Calculated properties

zircon-type hafnium silicate; DFT-PBE; bulk modulus K: 213 GPa
AsBe$_2$Ca$_2$P$_3$ in Pm, monoclinic; DFT (r2SCAN); bulk modulus K: 68 GPa
KN$_2$V in P4/nmm, tetragonal; r2SCAN+rVV10; bulk modulus K: 86 GPa
AuBiLi$_2$ in P-3m1, trigonal; DFT (r2SCAN); bulk modulus K: 38 GPa
CrGaNiV in F-43m, cubic; DFT (r2SCAN); bulk modulus K: 143 GPa
Be$_4$ScZr in F-43m, cubic; DFT (r2SCAN); bulk modulus K: 98 GPa
yavapaiite-type BaO$_8$P$_2$Zr; DFT (r2SCAN); bulk modulus K: 61 GPa
Al3BO6 in Pnma; r2SCAN+rVV10; bulk modulus K: 234 GPa